We ran RPBE on a tetragonal Co2ZnSn(110) slab (P4/mmm, tetragonal) (6.4 Å film) (remark: doubtful: it includes the strain energy of another functional's geometry) and found that its surface energy per unit area is 1.03 J m⁻².
When the (100) surface of In2TeS (Pmn21) (4.2 Å film) is calculated with rev-vdW-DF2 (remark: doubtful: it includes the strain energy of another functional's geometry), the surface energy per unit area is 0.22 J m⁻².
When the (001) surface of Au (Im-3m) (14.9 Å film) is calculated with r2SCAN (remark: doubtful: it includes the strain energy of another functional's geometry), the surface energy per unit area is 1.20 J m⁻². When Au (fcc, Fm-3m) is measured, the mean surface energy is 1.4 J/m² (solid surface tension).
When a trigonal Cd2SeTe(11-20) slab (P3m1, trigonal) (9.1 Å film) is calculated with r2SCAN (remark: doubtful: it includes the strain energy of another functional's geometry), the surface energy per unit area is 0.24 J m⁻².
We ran LDA on a trigonal CdNiO2(11-20) slab (P3m1, trigonal) (6.5 Å film) and found that its surface energy per unit area is 0.68 J m⁻².
We ran PBEsol on the (0001) surface of ilmenite-type ZnSnO3 (R-3) (14.0 Å film) and found that its surface energy per unit area is 0.47 J m⁻².
When the (100) surface of HfZrN (Cmmm) (15.0 Å film) is calculated with SevenNet-0 (machine-learned potential), the surface energy per unit area is 1.62 J m⁻².
We ran LAK on a rhombohedral Pb2SSe(11-20) slab (R-3m, rhombohedral) (8.5 Å film) (remark: doubtful: it includes the strain energy of another functional's geometry) and found that its surface energy per unit area is 0.24 J m⁻².
We ran PBE on a NiAs-type PtBi(11-20) slab (P63/mmc, hexagonal) (8.7 Å film) (remark: doubtful: it includes the strain energy of another functional's geometry) and found that its surface energy per unit area is 0.72 J m⁻².
We ran EAM (force field) on a L10 PdAu(110) slab (6.0 Å film) and found that its surface energy per unit area is 1.31 J m⁻².
We ran SevenNet-0 (machine-learned potential) on a rhombohedral HfTaC2(11-20) slab (R-3m, rhombohedral) (9.6 Å film) and found that its surface energy per unit area is 2.90 J m⁻².
We ran PET-MAD-S 1.6 (machine-learned potential) on a tetragonal Pb4TeSSe2(110) slab (P4mm, tetragonal) (6.1 Å film) and found that its surface energy per unit area is 0.13 J m⁻².
We ran PET-OMAD-S (machine-learned potential) on a monoclinic Pt2STe(010) slab (P21/m, monoclinic) (3.8 Å film) and found that its surface energy per unit area is 0.73 J m⁻².
We ran EAM (force field) on a tetragonal Co2PdNi2(110) slab (I4mm, tetragonal) (3.5 Å film) and found that its surface energy per unit area is 1.88 J m⁻².
When a 2H-Ag(0001) slab (4.7 Å film) is calculated with SCC-DFTB (tight binding), the surface energy per unit area is 1.03 J m⁻². Measurements on Ag (Fm-3m) find a mean surface energy of 1.14 J/m².
We ran PBEsol on a B1 ZrN(001) slab (13.7 Å film) and found that its surface energy per unit area is 1.59 J m⁻².